Within r2SCAN, NaHCl<sub>2</sub> [Pnnm] (+4.5% [010] uniaxial strain) is found to have a volume of 20.9 Å³ per atom.